Ag2NbO3 (P-3) was studied in DFT (r2SCAN), where its cell volume per atom equals 14.6 A^3/atom.
Within DFT (r2SCAN), BaBiCuF7 (P-1) (remark: the magnetic order is undecided) is found to have a maximum on-site magnetic moment of 0.78 μB, a μ0M of 0.08 T and an energetic preference for ferromagnetism over the lowest-lying alternative ordering of 0.0 meV per magnetic atom.
Bi₂NiO₅ (C2/c) was studied in r2SCAN+U+rVV10, where its maximum on-site magnetic moment equals 1.69 μB, its μ0M equals 0.00 T and its energetic preference for ferromagnetism over the lowest-lying alternative ordering equals -4 meV per magnetic atom.
BaLaSbO₅ (P2₁/c) was studied in PET-OMat, harmonic, on a structure that the potential relaxed and DFT didn't, where its wavenumber of the lowest-lying q = 0 optical phonon computed with an ML potential (negative for an unstable mode) equals 49 cm^-1, its MLIP highest zone-center phonon frequency without the non-analytical correction equals 670 cm^-1, its lowest vibrational wavenumber among modes that double the unit cell (machine-learned force field, negative when imaginary) equals 27 cm^-1, its wavenumber of the largest imaginary mode from a machine-learned force field (written as negative, 0 if absent) equals 0 cm^-1, its MLIP maximum phonon frequency equals 681 cm^-1 and its MLIP-predicted mean phonon wavenumber equals 290 cm^-1.
Within r2SCAN+rVV10, Mg₅P₂Te₂ (P-3m1) is found to have a density ρ of 3.64 g/cm^3, a decomposition energy (negative if stable) of 27 meV/atom and a cohesive energy per atom of 3.23 eV atom⁻¹.
NbCr2C2 (P-3m1) was studied in DFT (r2SCAN), where its cell volume per atom equals 11.2 A^3/atom.
Within derived from diffusion Monte Carlo on cohesion (with LDA's fixed nodes) and from the RPA on formation and cohesion (on r2SCAN's orbitals), C16TeS2 (P1) is found to have a RPA underestimation of the cohesive energy of 0.46 eV atom⁻¹.
The (20-23) surface plane of LiLaGe (P6₃mc) was studied in DFT (r2SCAN), where its specific surface energy equals 0.96 J m-2.